Zr3Ru4Ga (R-3m, no. 166) by r2SCAN → Zr–Ru nearest-neighbor distance 2.67 Å, Ru–Ga nearest-neighbor distance 2.76 Å